When orthorhombic TaV3Au8 (Immm) is calculated with SevenNet-0 (machine-learned potential), the lowest optical phonon at the zone centre (negative if imaginary) is -34.54 cm⁻¹.
When trigonal CsCdCoH6 (P312) (at p = 12 GPa) is calculated with PET-OMat-S (machine-learned potential), the volume is 11 Å³ per atom.
When monoclinic Pt8SbP2 (C2/m) is calculated with r²SCAN, the formation energy is -0.3 eV per atom.
We ran GGA-PBEsol on trigonal SiGe3 (P3m1) (biaxially strained by +3% in the (0001) plane) and found that its calculated band gap is 0.0 eV.
We ran r²SCAN on orthorhombic Co2Pd3Fe (Pmm2) (under uniaxial strain of -1% in the [001] direction) and found that its density of states within about 0.2 eV of the Fermi level is 0.792 states/eV per atom, its spin polarisation near the Fermi level is -68.74 % and its largest spin moment on one atom is 3.246 μB.
We ran HSE on monoclinic V3Te2Se2 (C2/m) (ferromagnetic configuration) and found that its largest spin moment on one atom is 2.033 μB.
We ran TM on hexagonal V2CrC6 (P6/mmm) (using the V2CrB6 cell parameters) and found that its net magnetic moment is 0.3 μB per atom.
When YGeTaO6 (P-31m) is calculated with rSCAN, the calculated band gap is 3.4 eV.
We ran MACE-MPA-0 (machine-learned potential) on Zr2WRu3Si3 (Amm2) (remark: without LO-TO splitting) and found that its highest zone-center phonon frequency is 402 cm⁻¹.
We ran PET-OMAD-S (machine-learned potential) on trigonal HfTi2SiC4 (P3m1) and found that its bulk modulus is 161 GPa.
When trigonal Yb2H3Br (P-3m1) (using the Eu2H3Br cell parameters) is calculated with vdW-DF-cx+U+SOC (remark: 4f levels left out), the calculated smallest direct gap is 1.958 eV.
We ran HSE on Na2CaBe2F8 (R-3m) and found that its volume is 11 Å³ per atom.
When rhombohedral Ga4B3N7 (R3) is calculated with MACE-MPA-0 (machine-learned potential), the elastic constant C44 is 114.4 GPa, the Poisson's ratio (Hill average) is 0.254, the Vickers hardness (empirical estimate) is 19.25 GPa, the longitudinal speed of sound in a polycrystal is 8.360 km/s, the transverse speed of sound in a polycrystal is 4.802 km/s and the elastic Debye temperature is 769.6 K.
When hexagonal LaFe2Ga (P6_3/mmc) is calculated with GGA-PBEsol (remark: doubtful: two programs disagree under PBEsol), the net magnetic moment is 0.5 μB per atom.
When tetragonal Pd5PbP (P4/mmm) is calculated with r²SCAN, the density of states within about 0.2 eV of the Fermi level is 0.398 states/eV per atom, the shear modulus (Hill average) is 40.78 GPa, the Young's modulus (Hill average) is 112.5 GPa, the elastic constant C11 is 214.2 GPa, the elastic constant C12 is 163.9 GPa and the elastic constant C13 is 107.4 GPa.
We ran WC on monoclinic La2AlLuO6 (Pm) (under uniaxial strain of +2% in the [001] direction) and found that its mean electron effective mass is 0.54 electron masses.
When tetragonal Ga3N2As (I-4m2) is calculated with PET-OMAD-S (machine-learned potential), the bulk modulus is 123 GPa.
We ran WC on Co2AuSn (P4/mmm) and found that its density of states within about 0.2 eV of the Fermi level is 0.760 states/eV per atom, its mean Fermi velocity is 2.099 10⁵ m/s, its spin polarisation near the Fermi level is -62.87 % and its largest spin moment on one atom is 0.652 μB.
When orthorhombic MgGa2O4 (Pnma) is calculated with evGW0@r2SCAN, the calculated band gap is 5.5 eV.
When trigonal Hf2TiS4Se2 (P-3m1) is calculated with r2SCAN+D3(BJ), the density is 5.760 g/cm³, the mean distance to the nearest neighbour is 2.539 Å, the lattice constant a is 3.595 Å, the lattice constant c is 17.80 Å and the mean distance from the Ti site to its 6 nearest neighbours is 2.560 Å.
When monoclinic CsRbIn2Br4 (C2) (C2 chemical order, 67% hetero-pairs) is calculated with r²SCAN, the volume is 40 Å³ per atom.
When orthorhombic Hf2BAs (Cmcm) is calculated with GGA-PBEsol (remark: without LO-TO splitting), the highest zone-center phonon frequency is 497 cm⁻¹.
When rhombohedral V4IrNi3 (R-3m) (at p = 1.5 GPa) is calculated with GGA-PBEsol, the change in volume is -0.637 %.
When tetragonal Mn3SiTe4 (I-42m) is calculated with PET-OMat-S (machine-learned potential) (remark: not the ground state), the lowest optical phonon at the zone centre (negative if imaginary) is 58.57 cm⁻¹.